First-principles data

At the vdW-DF-cx level, rhombohedral PtTe (R-3m) shows a D_calc of 11.22 g/cm3, an energy relative to the most stable decomposition products of 52 meV per atom and a DOS at the Fermi level of 0.54 per eV per atom.
At the r2SCAN level, rhombohedral Ti₃B₂N₂ (R-3m) shows a maximum phonon frequency ω_max at the Gamma point (no NAC) of 935 cm-1, a lowest optical phonon frequency of 173 cm-1 and an rms vibrational wavenumber of 485 cm-1.
According to r2SCAN, tetragonal LiTl₄F₅ (I4/m) (remark: without LO-TO splitting) has an ω_max(Γ) of 441 cm-1.
At the r2SCAN+D3 level, monoclinic NbS₂Cl₂ (C2/m) shows a computed E_P at the smallest direct gap of 0.00 eV.